Calculated properties

Q: What does r2SCAN give for CuLa₂Mg₄Rh (Amm2, No. 38)?
A: The ratio of absorption cross-section to particle volume for a small sphere suspended in water at wavelengths of 400 to 700 nm is 20 μm²/μm³ and the ratio of absorption cross-section to particle volume for a small sphere suspended in water at wavelengths of 700 to 1350 nm is 5.4 μm²/μm³.